DFT-r2SCAN predicts that LuPtAs in P63/mmc has a formation energy per atom of -1.23 eV/atom.

DFT-r2SCAN predicts that CaGe in Cmcm has a formation energy per atom of -0.74 eV/atom.